First-principles data

NiAs-type aluminium phosphide(11-20) surface (space group P6_3/mmc, #194), d_slab = 8.9 Å by r2SCAN => mean distance to the nearest neighbour 2.423 Å, distance between the film's outermost nuclei 7.757 Å, shortest distance between two atoms 2.375 Å
Cd2Si2PAs3 (space group C2), Se substituting for P, 1 in 4 by HSE06 (remark: doubtful: it includes the strain energy of another functional's geometry) => substitution energy 0.8 eV
Sn2GeSi(010) surface (space group Pm, #6), hydrogen-terminated film, 14.8 Å thick by r2SCAN => electron affinity 3.7 eV
Cs2TeCl4Br2(100) surface (space group I4/mmm, #139), d_slab = 15.1 Å by r2SCAN => electron affinity 3.9 eV
Ca3HfSn2N6 (space group C2/m) by SevenNet-0 (machine-learned potential) => transverse speed of sound in a polycrystal 3.171 km/s, elastic Debye temperature 444.1 K
Ti4MoRh3 (space group P4/mmm) by PET-MAD-S 1.6 (machine-learned potential) => volume 15 Å³/atom
Cr2Te2BrI (space group Pmm2), sheet, 1 layer by LDA => density of states within about 0.2 eV of the Fermi level 0.311 states/eV per atom, spin polarisation near the Fermi level 77.22 %, largest spin moment on one atom 3.093 μB
Mg2Pd4AuBi (space group R-3m), (11-20) surface, 11.3 Å film by r2SCAN+SOC (remark: doubtful: it includes the strain energy of another functional's geometry) => surface energy 0.9 J/m2
vanadium(III) oxyfluoride(100) surface (space group Pnma, #62), d_slab = 10.5 Å by LDA => magnetic moment 0.7 μB/atom
Ga6InP3Sb4 (space group Cm, #8), neutral In_P center (site 2 of 3), 42-atom cell, chemical potentials of the pure elements by optPBE-vdW (remark: doubtful: it includes the strain energy of another functional's geometry) => formation energy 1.8 eV
CoRh5La8 (space group I-4, #82), Ru_Rh center (site 1 of 2), on 1 of 10 sublattice sites by r2SCAN => lattice constant a 8.879 Å, lattice constant c 9.066 Å, mean distance from the doped site to its 4 nearest neighbours 2.778 Å, change in volume per atom -0.285 %
Sn2Au2CaSr (space group P-3m1, #164) by r2SCAN (remark: doubtful: it includes the strain energy of another functional's geometry) => formation energy -0.8 eV/atom
polar orthorhombic zirconium dioxide, Y_Zr center, on 1 of 8 sublattice sites by PBEsol => substitution energy 2.2 eV
MgGa2SnN4 (space group I-42m), V substituting for Sn, 1 in 4 by HSE06 (remark: doubtful) => calculated widest gap near the Fermi level 1.613 eV, net spin moment of the cell 1 μB
rutile GeO2 (space group P42/mnm), Na substituting for Ge, 1 in 16 by r2SCAN0 => calculated widest gap near the Fermi level 2.461 eV, calculated gap between filled and empty levels 0.546 eV, net spin moment of the cell 3 μB, largest spin moment on one atom 0.590 μB [expt.: undoped GeO2 (rutile, P42/mnm): optical gap = 5.35 eV (direct-allowed transition)]
SrPO3F (space group P21/c), S substituting for F, 1 in 4 by r2SCAN => net spin moment of the cell 1 μB, largest spin moment on one atom 0.475 μB